First-principles data

Formula; Space group; Functional; net magnetization [μ_B/atom]
K2BeC4; No. 122; r2SCAN meta-GGA; 0.0
CeCoSiH; P4/nmm; r2SCAN meta-GGA; 0.0
TaPt2; No. 139; r2SCAN meta-GGA; 0.0
Eu3HF5; No. 38; r2SCAN meta-GGA; 2.3
Na3YbF6; No. 14; r2SCAN meta-GGA; 0.1
Ba2MnO3; No. 2; r²SCAN+U; 0.0
TiRuO4; No. 14; r²SCAN+U; 0.0
yttrium selenide fluoride; No. 194; r2SCAN meta-GGA; 0.0
Tl2TeBr6; No. 87; rev-vdW-DF2; 0.0
Ta5Si4; P6/mmm; r2SCAN meta-GGA; 0.0
ThP2; No. 129; r2SCAN meta-GGA; 0.0
TlFeCl6; R-3; r²SCAN+rVV10; 0.0
VW2CP; No. 63; r2SCAN meta-GGA; 0.0
Mg2MnH7; No. 44; r2SCAN meta-GGA; 0.0
K2NaIrF6; No. 225; r2SCAN meta-GGA; 0.0
BaMnO2; No. 15; r²SCAN+U; 0.0